{"formula": "CsMgSbTe3", "sg": "Cmc21", "xc": "r²SCAN+rVV10", "nearest-neighbour Mg–Te distance [angstrom]": 2.77, "nearest-neighbour Sb–Te distance [angstrom]": 2.91, "nearest-neighbour Cs–Te distance [angstrom]": 3.83}
{"formula": "monoclinic URb3Te4", "sg": "P2/c, no. 13", "xc": "r²SCAN+rVV10", "nearest-neighbour U–Te distance [angstrom]": 2.94, "nearest-neighbour Rb–Te distance [angstrom]": 3.50}
{"formula": "BaAu2ZnIn", "sg": "I-4m2", "xc": "r2SCAN", "nearest-neighbour Au–In distance [angstrom]": 2.75, "nearest-neighbour Au–Zn distance [angstrom]": 2.75, "nearest-neighbour Ba–Au distance [angstrom]": 3.52}
{"formula": "rhombohedral IrTi3S6", "sg": "R-3, no. 148", "xc": "r2SCAN", "nearest-neighbour Ir–S distance [angstrom]": 2.40, "nearest-neighbour Ti–S distance [angstrom]": 2.41}
{"formula": "monoclinic Pt2As", "sg": "C2/m, no. 12", "xc": "r2SCAN", "nearest-neighbour Pt–As distance [angstrom]": 2.42}
{"formula": "Ag7FeF12", "sg": "R-3", "xc": "r²SCAN+U", "nearest-neighbour Fe–F distance [angstrom]": 1.95, "nearest-neighbour Ag–F distance [angstrom]": 2.21}
{"formula": "Sr8AgN2", "sg": "C2/m", "xc": "r²SCAN+rVV10", "nearest-neighbour Sr–N distance [angstrom]": 2.35, "nearest-neighbour Sr–Ag distance [angstrom]": 3.12}
{"formula": "tetragonal AuBaF4", "sg": "I4/mcm, no. 140", "xc": "r2SCAN", "nearest-neighbour Au–F distance [angstrom]": 2.11, "nearest-neighbour Ba–F distance [angstrom]": 2.67}
{"formula": "hexagonal Mg3Ag5F12", "sg": "P-62m, no. 189", "xc": "r2SCAN", "nearest-neighbour Mg–F distance [angstrom]": 1.98, "nearest-neighbour Ag–F distance [angstrom]": 2.43}
{"formula": "C11H11BrN2O2", "sg": "P21", "xc": "r²SCAN+rVV10", "nearest-neighbour H–N distance [angstrom]": 1.02, "nearest-neighbour C–H distance [angstrom]": 1.08, "nearest-neighbour C–O distance [angstrom]": 1.22, "nearest-neighbour C–N distance [angstrom]": 1.33, "closest C–C contact distance [angstrom]": 1.39, "nearest-neighbour C–Br distance [angstrom]": 1.91}
{"formula": "monoclinic Pd2BaF8", "sg": "C2/m, no. 12", "xc": "r2SCAN", "nearest-neighbour Pd–F distance [angstrom]": 1.92, "nearest-neighbour Ba–F distance [angstrom]": 2.61}
{"formula": "C16H17BrO4", "sg": "P21", "xc": "r²SCAN+rVV10", "nearest-neighbour C–H distance [angstrom]": 1.08, "nearest-neighbour C–O distance [angstrom]": 1.21, "closest C–C contact distance [angstrom]": 1.36, "nearest-neighbour C–Br distance [angstrom]": 1.91}